Computed values

rutile (titanium dioxide), Ir on the Ti site, charge +1, spin 1, about D2h symmetry, nucleus: O with 3 Ti at 1.94 to 1.97 Å, 4.08 Å from the atom with the most spin, mean of 8 alike
functional: r2SCAN on HSE06 geometries
¹⁷O quadrupole coupling constant: 1.34 MHz
atomic spin population (Voronoi partitioning): 0.005 electrons